| Formula | Symmetry | Case | Functional | Remark | Result |
|---|---|---|---|---|---|
| perovskite-structured PbTiO3 | - | (001) thin film, -3% in-plane biaxial strain, P4mm, pseudocubic setting with a ≤ b, single domain, clamped cell, 0 K | r2SCAN+rVV10 with PBEsol's Born charges and ε∞ | this method missed its lab check; functionals give different forms of the perovskite cell; the cell is polar, so this may be a frozen ferroelectric's response | mean static relative permittivity 62.7; out-of-plane static dielectric constant 22.7; static dielectric constant along a 82.7; total (electronic + ionic) dielectric constant along b 82.7; c-axis static dielectric constant 22.7 |
| dissociation of gaseous RuI(CO)2 into RuI(CO) and CO | - | - | ωB97M-V//ωB97X-D3(BJ) | not checked against measurements; a ground state's spin is unsure | bond dissociation energy at 0 K 1.95 eV |
| outward nitrogen transport at the (111)-oriented rhodium surface | - | 10.6 at./nm² of adsorbed N (6 per simulation cell), weakest-bound atom migrating from the deeper (2.15–4.3 Å) to the shallower (≤ 2.15 Å) subsurface region, most stable site in each, others as surface spectators | rev-vdW-DF2 | not checked against measurements | overall energy barrier without zero-point correction 1.16 eV; ZPE(TS) − ZPE(IS) 0 eV; pre-exponential factor at 300 °C 5.8e+12 s⁻¹ |
| Si2N2O | Cmc21, no. 36 | N-site vacancy, charge -2, spin 1/2, about C1 symmetry, nucleus: Si with 1 O at 1.64 Å and 3 N at 1.68 to 1.75 Å, 3.24 Å from the atom with the most spin | DFT-HSE06 | - | spin-up minus spin-down electron count in the atom's Voronoi cell 0.018 electrons; N_s↑ − N_s↓ in the atom's PAW sphere 0.006 electrons; local p-channel spin population (PAW-sphere projection) 0.007 electrons; integrated d spin density inside the atomic PAW sphere 0.002 electrons |
| amorphous gallium zinc oxide with an atomic Ga:Zn ratio of 5:1 | - | Ga atom (bonded to 4 O; 3.39 Å from the defect) at an O vacancy holding two H (charge 0; as two H on metals; the missing O was bonded to 3 Ga; nearest metals Ga at 1.6 Å, Ga at 2.0 Å, Ga at 2.1 Å, Ga at 3.5 Å and Ga at 3.5 Å) | LAK on r2SCAN geometries | such values missed their lab check; a learned potential made the glass | C_Q(⁷¹Ga) 22.9 MHz |
| hexagonal wurtzite AlN with a cation-site Si fraction of 2.08% and an anion-site C fraction of 2.08% | - | no applied stress, one SQS realization with cell contents Al47SiCN47 | r2SCAN+rVV10 | - | stiffened longitudinal acoustic velocity along c 11.22 km/s |
| BN | F-43m, no. 216 | Cu interstitial defect, lowest-energy structure on the migration pathway | DFT-HSE06 | not checked against measurements | lowest principal value of the elastic dipole tensor for q = +1, E_F = E_VBM (positive = expansive) 21.6 eV; elastic dipole P_mid (intermediate eigenvalue, positive for outward expansion of the crystal), charge +1, E_F = VBM 51.0 eV; elastic dipole tensor, max. principal value (q = +1, E_F at VBM, > 0 for expansion) 51.0 eV |
| H_i defect in amorphous In-Ga-Zn oxide, cation ratio In:Ga:Zn = 2:3:1 | - | sample #6 (174 atoms), Fermi level at the CBM, relative to ½H2 | DFT-HSE06 | a learned potential made the glass; not checked against measurements | min. E_f over sites (charge state +1) -0.93 eV; formation energy at the energetically preferred site for net charge -1, taking only the hydride form for the -1 state 0.34 eV |
| low-density a-InGaZnO4 model with ρ = 5.24 g·cm⁻³ | - | O atom (bonded to 2 In, 1 Ga and 1 Zn; 2.63 Å from the defect) at an O vacancy holding one H (charge +1; as H on metal; the missing O was bonded to 2 In and 2 Zn; nearest metals In at 2.0 Å, Zn at 2.2 Å, In at 2.2 Å, Zn at 2.3 Å and Ga at 3.4 Å) | DFT-r2SCAN | not checked against measurements; a learned potential made the glass; without the cell's charged background, about 0.2 eV higher per unit of positive charge; with the core hole its sign may differ | ΔE_B(O 1s, initial state) with respect to the pristine-film O average 0.23 eV; defect-induced initial-state shift in the O 1s binding energy of the same atom 0.36 eV |
| gaseous Sb(OEt)2 | - | name: diethoxoantimony | CCSD(T)//ωB97X-D3(BJ) | not checked against measurements | vertical ionization energy 7.32 eV; adiabatic ionization energy 6.77 eV; VEA 0.91 eV; AEA 1.29 eV; vertical photodetachment energy of the anion 1.40 eV |
| zinc-blende SiGe | - | vacancy–F defect pair (V_Ge–F_i), ordered alloy, lowest-energy configuration for each charge state | DFT-HSE06 | the spin is unsure; not checked against measurements | relaxation volume at charge -1, Fermi level at the top of the valence band -2.4 Å3; relaxation volume ΔV_rel of the -1 charge state, Fermi energy at the conduction band edge 0.3 Å3; minimum dE_f/dε over defect orientations for biaxial tensile strain in the (001) plane, q = -1, E_F at the VBM 12 meV/%; biaxial strain coefficient of the defect formation energy ((001) plane, tensile positive), highest value over all orientations, charge state -1, Fermi energy at the valence-band edge 19 meV/%; strain derivative of the defect formation energy for uniaxial stress along [110] (tensile strain positive), charge state -1, E_F at the VBM, minimum over defect orientations -32 meV/%; maximum strain derivative of the defect formation energy over orientations, uniaxial tension along [110], charge state -1, Fermi level at the VBM 47 meV/% |
| Br-substituted hydroxylated β-Ga2O3(010) (0.7 OH/nm² replaced, out of 5.8 terminal and 5.8 bridging OH/nm²) | - | surface unit cell of 1.37 nm² | HSE06//r2SCAN+rVV10 | - | valence-band maximum (VBM) of the upper half-slab on the absolute vacuum scale -7.76 eV; LUMO energy of the top half of the slab with respect to the vacuum level -3.40 eV |